At the GGA-PBEsol level, rhombohedral Ti$_2$Hf$_3$Sc$_3$N$_8$ (space group R$\bar{3}$m) shows a mean atomic volume of 10.8 Å³ per atom.

At the r2SCAN meta-GGA level, trigonal Ti$_3$HfC$_2$As$_2$ (space group P3m1) shows an electronic DOS in a window of about ±0.4 eV centered on the Fermi energy of 0.527 states/eV per atom.

At the r2SCAN meta-GGA level, a sheet of MnCr2O8 (space group P-3) (2 layers) shows a theoretical bandgap of 1.82 eV.

At the rev-vdW-DF2 level, the V$_{\mathrm{Ir}}^{0}$ defect (site 1 of 2) in orthorhombic NiIr$_2$ (space group Pnma) (24-atom cell, Ir-rich) (remark: doubtful: it includes the strain energy of another functional's geometry) shows an energy of formation of 1.61 eV.

At the HSE06 hybrid DFT level, the V$_{\mathrm{N}}^{0}$ defect (next to 3 Ta and 3 W) in hexagonal WTa$_2$N$_3$ (space group P$\bar{6}$m2) (24-atom cell) shows an electronic DOS in a window of about ±0.4 eV centered on the Fermi energy of 0.158 states/eV per atom.

At the GGA-PBEsol level, the C$_{\mathrm{N}}$ defect (next to 2 Al and 2 Sc) in tetragonal ordered Sc$_{0.625}$Al$_{0.375}$N (space group P$\bar{4}$) (1 in 16) shows a theoretical energy separation between the highest filled and lowest empty states of 0.620 eV.

According to HSE06 hybrid DFT, trigonal Ni$_8$Co$_2$MnFe (space group P$\bar{3}$1m) has a formation energy of -0.12 eV/atom.

At the GGA-PBEsol level, the V$_{\mathrm{N}}^{0}$ defect (site 4 of 6) in trigonal Al$_2$Ga$_3$InN$_6$ (space group P3m1) (36-atom cell) shows a theoretical widest gap in the density of states around E$_F$ of 1.189 eV and a theoretical energy separation between the highest filled and lowest empty states of 0.000 eV.

According to HSE06 hybrid DFT, a (010)-oriented monoclinic InSrClBr$_2$ surface (space group P2$_1$/m) (11.8 Å film) has a theoretical smallest valence-to-conduction band gap at the same k-point of 4.177 eV.

According to r2SCAN meta-GGA, the (101) surface of AgCu5Zn4 (space group P4/mmm) (8.6 Å film) has an average nearest-neighbour interatomic distance of 2.502 Å, a slab thickness between the outermost nuclei of 7.629 Å and a separation of the closest pair of atoms of 2.424 Å.

At the r2SCAN meta-GGA level, Si substituting for Ge in Mn2Ge (space group P63/mmc) (1 in 12) (remark: doubtful) shows a ΔE$_{sub}$ of -0.39 eV.

According to HSE06 hybrid DFT, the V$_{\mathrm{Ta}}^{0}$ defect in hexagonal Sn$_6$Ta$_6$La (space group P6/mmm) (26-atom cell, from the pure elements) (remark: doubtful: it includes the strain energy of another functional's geometry) has an energy of formation of 2.49 eV.

At the vdW-DF-C09 level, orthorhombic BiLaO$_2$IBr (space group Imm2) (remark: doubtful: it includes the strain energy of another functional's geometry) shows a ΔH$_{mix}$ relative to LaBiO$_2$I$_2$ (P4mm) and LaBiO$_2$Br$_2$ (P4mm) of 14.75 meV atom⁻¹.

At the GGA-PBEsol level, orthorhombic In$_5$Ag$_2$Sr (space group Immm) shows a formation energy of -0.23 eV/atom.

At the HSE06 hybrid DFT level, a (100)-oriented tetragonal AlRh$_2$Ti surface (space group I4/mmm) (8.2 Å film) (remark: doubtful: it includes the strain energy of another functional's geometry) shows a specific surface energy of 2.46 J m⁻².

According to optB88-vdW, the In$_{\mathrm{Ga}}$ defect in hexagonal GaPdLa (space group P$\bar{6}$m2) (1 in 12) has an electronic DOS in a window of about ±0.4 eV centered on the Fermi energy of 0.761 states/eV per atom.

According to r2SCAN meta-GGA, a (100)-oriented monoclinic Na$_2$CN$_2$ surface (space group C2/m) (9.5 Å film) has a specific surface energy of 0.68 J m⁻².

According to vdW-DF2, a (100) film of AuCu2In4 (about 11 Å thick (on the ordered crystal's own axes), with Ag for the outermost In) has a WF of 4.52 eV.

At the GGA-PBEsol level, a (11$\bar{2}$0)-oriented hexagonal BiInSc$_4$N$_2$ surface (space group P$\bar{6}$m2) (4.9 Å film) shows a specific surface energy of 1.45 J m⁻².

At the GGA-PBEsol level, the (100) surface of CrCo3 (space group I4/mmm) (5.2 Å film) (remark: doubtful) shows a theoretical bandgap of 0.00 eV.

In experiments on undoped AgCsTeS3 (β-KAgTeS3 type), the band gap is 2.4 eV. At the TASK level, the Cd$_{\mathrm{Ag}}$ defect in monoclinic AgCsTeS$_3$ (space group P2$_1$/c) (1 in 4) (remark: doubtful) shows a theoretical widest gap in the density of states around E$_F$ of 1.528 eV.

According to r2SCAN+SOC, the (10-10) surface of NbTi2C3 (space group P-3m1) (13.3 Å film) (remark: doubtful: it includes the strain energy of another functional's geometry) has a specific surface energy of 3.79 J m⁻².

At the DFT-LDA level, the Zr$_{\mathrm{Ta}}$ defect (site 2 of 2) in trigonal Ta$_3$BaK$_2$O$_9$ (space group P$\bar{3}$m1) (1 in 6) (remark: doubtful: it includes the strain energy of another functional's geometry) shows a ΔE$_{sub}$ of -1.51 eV.

At the r2SCAN+rVV10 level, a (10$\bar{1}$0)-oriented trigonal InPd$_3$Hf$_2$ surface (space group P$\bar{3}$m1) (12.0 Å film) shows a WF of 4.27 eV.

At the HSE06 hybrid DFT level, the Zn$_{\mathrm{Te}}^{0}$ defect (next to 1 Be and 3 Zn) in trigonal ZnBeTe$_2$ (space group P3m1) (36-atom cell) shows an average outward breathing displacement of the defect's nearest neighbours of -0.138 Å and a maximum host-atom displacement of 0.418 Å.

According to r2SCAN meta-GGA, the V$_{\mathrm{Cu}}^{0}$ defect in tetragonal Ga$_2$CuSc$_2$ (space group P4/mbm) (30-atom cell, from the pure elements) has an energy of formation of 1.57 eV.

According to rev-vdW-DF2, the (11-20) surface of Ta3W2Mo (space group P3m1) (4.6 Å film) has an electronic DOS in a window of about ±0.2 eV centered on the Fermi energy of 1.274 states/eV per atom.

According to r2SCAN meta-GGA, a vanadium-for-Te substitution (site 2 of 2) in orthorhombic Ag$_2$Te$_2$O$_7$ (space group Imma) (1 in 8) has an electronic DOS in a window of about ±0.4 eV centered on the Fermi energy of 0.337 states/eV per atom.

At the HSE06 hybrid DFT level, the V$_{\mathrm{Se}}^{0}$ defect in tetragonal AlAgSe$_2$ (space group P$\bar{4}$m2) (32-atom cell, from the pure elements) shows an energy of formation of 2.66 eV.

At the r2SCAN+SOC level, AuGa (space group P63/mmc) (remark: doubtful: it includes the strain energy of another functional's geometry) shows a formation energy of -0.21 eV/atom.

At the r2SCAN meta-GGA level, orthorhombic Al$_8$Ni$_2$Rh$_4$RuIr (space group Imm2) shows a density ρ of 8.334 g/cm3, an average nearest-neighbour interatomic distance of 2.541 Å, a length of lattice vector a of 5.919 Å, a cell parameter along the b axis of 8.360 Å, a length of lattice vector c of 8.362 Å and an avg. distance from Ru to its 8 NNs of 2.545 Å.

At the HSE06 hybrid DFT level, a film, in (10$\bar{1}$0) orientation, of SnAuSc (about 8 Å thick (on the ordered crystal's own axes), with Ag for the outermost Au) shows a WF of 4.32 eV.